Within HSE06 on r²SCAN geometries, an In atom (neighbours O at 1.99, 2.01, 2.08 and 2.13 Å; nearest metal Ga at 3.14 Å; 2.59 Å from the defect) at interstitial H (charge +1; as a hydroxyl; nearest metals Ga at 2.5 Å, In at 2.6 Å, In at 2.9 Å, In at 3.0 Å and In at 3.1 Å) in amorphous In-Ga oxide (In:Ga = 3:1) (remark: such values missed their lab check, which had only other elements; a learned potential made the glass) is found to have a quadrupole coupling constant C_Q of ¹¹⁵In of -256 MHz and an EFG asymmetry parameter η of 0.78.
An In atom (bonded to 5 O; 3.19 Å from the defect) at interstitial H (charge -1; as a hydroxyl; nearest metals Zn at 2.5 Å, Zn at 2.7 Å, In at 2.8 Å, Zn at 2.8 Å and In at 3.1 Å) in amorphous oxide of In and Zn in the atomic ratio 1:2 was studied in HSE06 on r²SCAN geometries (remark: such values missed their lab check, which had only other elements; a learned potential made the glass; it may ionize in a larger cell; metals trap two of the electrons, and in HSE06 such forms are almost never as stable as charge +1; includes a lasting rearrangement of the glass), where its quadrupole coupling constant C_Q of ¹¹⁵In equals 193 MHz.
Within LAK on r²SCAN geometries, an In atom (bonded to 5 O; to 6 O without the defect; 2.52 Å from the defect) at an O vacancy (charge +2; the missing O was bonded to 4 In; nearest metals In at 2.4 Å, In at 2.4 Å, In at 2.5 Å, In at 2.6 Å and Zn at 3.7 Å) in amorphous In-Zn oxide (In:Zn = 5:1) (remark: such values missed their lab check, which had only other elements; a learned potential made the glass) is found to have a quadrupole coupling constant C_Q of ¹¹⁵In of 295 MHz.
Within LAK on r²SCAN geometries, an In atom (bonded to 5 O and 1 H; to 5 O without the defect; 1.93 Å from the defect) at an O vacancy with one H 2.5 Å away (charge -1; as H on metal; the missing O was bonded to 4 In; the metals nearest to the vacant site are In at 1.6 Å, In at 1.9 Å, In at 2.4 Å, In at 2.6 Å and Zn at 3.6 Å) in amorphous In-Zn oxide (In:Zn = 2:1) (remark: such values missed their lab check, which had only other elements; a learned potential made the glass; it may ionize in a larger cell; metals trap two of the electrons, and in HSE06 such forms are almost never as stable as charge +1) is found to have a quadrupole coupling constant C_Q of ¹¹⁵In of 197 MHz.
An In atom (with a share of the trapped electrons; neighbours O at 2.03, 2.26 and 2.30 Å; nearest metal Ga at 2.66 Å; 1.45 Å from the defect) at an O vacancy (charge 0; the missing O was bonded to 2 In and 1 Ga; nearest metals In at 1.4 Å, Ga at 1.8 Å, In at 2.9 Å, In at 3.3 Å and Zn at 3.5 Å) in amorphous In-Ga-Zn-O (In:Ga:Zn = 3:1:1) was studied in HSE06 on r²SCAN geometries (remark: such values missed their lab check, which had only other elements; a learned potential made the glass; includes a lasting rearrangement of the glass), where its quadrupole coupling constant C_Q of ¹¹⁵In equals -554 MHz and its EFG asymmetry parameter η equals 0.41.
An In atom (bonded to 5 O; to 6 O without the defect; 2.06 Å from the defect) at an O vacancy (charge +2; the missing O was bonded to 1 In and 2 Ga; nearest metals Ga at 1.8 Å, In at 2.1 Å, Ga at 2.6 Å, Ga at 3.2 Å and In at 3.3 Å) in amorphous oxide of In and Ga in the atomic ratio 1:2 was studied in HSE06 on r²SCAN geometries (remark: such values missed their lab check, which had only other elements; a learned potential made the glass; includes a lasting rearrangement of the glass), where its quadrupole coupling constant C_Q of ¹¹⁵In equals -282 MHz.
An In atom (with a share of the trapped electrons; neighbours O at 2.14, 2.20, 2.20 and 2.25 Å; nearest metal In at 3.13 Å; 1.84 Å from the defect) at an O vacancy (charge 0; the missing O was bonded to 4 In; nearest metals In at 1.8 Å, In at 1.9 Å, In at 2.4 Å, In at 2.5 Å and Ga at 3.5 Å) in amorphous oxide of In and Ga in the atomic ratio 2:1 was studied in HSE06 on r²SCAN geometries (remark: such values missed their lab check, which had only other elements; a learned potential made the glass), where its quadrupole coupling constant C_Q of ¹¹⁵In equals 174 MHz and its EFG asymmetry parameter η equals 0.77.
Within HSE06 on r²SCAN geometries, an In atom (bonded to 7 O at 2.10 to 2.62 Å) in amorphous In-Ga-Zn oxide (In:Ga:Zn = 4:1:1) (defect-free, quenched sample 6) (remark: such values missed their lab check, which had only other elements; a learned potential made the glass) is found to have a quadrupole coupling constant C_Q of ¹¹⁵In of 191 MHz.
An In atom (bonded to 6 O; to 5 O without the defect; 3.41 Å from the defect) at an O vacancy holding one H (charge -1; as H on metal; the missing O was bonded to 1 In and 2 Ga; nearest metals Ga at 1.8 Å, In at 2.4 Å, Ga at 2.8 Å, In at 3.4 Å and Ga at 3.5 Å) in amorphous In-Ga-Zn-O (In:Ga:Zn = 3:2:1) was studied in LAK on r²SCAN geometries (remark: such values missed their lab check, which had only other elements; a learned potential made the glass; it may ionize in a larger cell; metals trap two of the electrons, and in HSE06 such forms are almost never as stable as charge +1), where its quadrupole coupling constant C_Q of ¹¹⁵In equals -237 MHz.